{"formula": "bare (-111)-oriented monoclinic HfO₂ surface", "case": "ordered monolayer of the sulfonic acid C8H18O3S (R-SO3H → RSO3* + H*, R = octyl, H* on a surface anion)", "xc": "rev-vdW-DF2", "remark": "not checked against measurements; a small difference, which magnifies errors", "differential reaction energy per molecule from 2.29 to 4.58 molecules/nm² (negative = favorable) [eV]": -2.0}